DFT results

ordered Sn0.25Ge0.75S1.5Se0.25Te0.25 in R3m, no. 160 / PBEsol / ΔH_mix relative to Sn4S6SeTe (R3m) and Ge4S6SeTe (R3m) 7.539 meV atom⁻¹
K2Li2HfSe4 (010) in C2/m, no. 12, thickness t = 8.0 Å / N12-SX / ionization energy 4.74 eV
Ti2Cr2C3 (001) in C2/m, no. 12, thickness t = 4.8 Å / r2SCAN / average nearest-neighbor distance ⟨dNN⟩ 1.950 angstrom / z_max − z_min of the slab's atomic positions 3.036 angstrom
Y2CuGa, (110) thin film, ca. 7 Å thick / SOGGA / WF 3.63 eV
Hf2SnS3Se3 in P3m1, no. 156, neutral Se on the S site (site 1 of 3), calculated in a cell of 63 atoms / rVV10 / calculated HOMO-LUMO gap 0.188 eV
Pd3TlH in Pm-3m, no. 221, neutral H vacancy, calculated in a cell of 40 atoms / MGGAC / electronic density of states near the Fermi level (within about 0.4 eV) 0.226 states/eV per atom
IrF4 (010) in Fdd2, no. 43, thickness t = 16.7 Å / r2SCAN / γ_surf 0.68 J m⁻²
In2Ga2PSb3 in R-3m, (11-20) surface, 9.9 Å film / r2SCAN / γ_surf 0.52 J m⁻²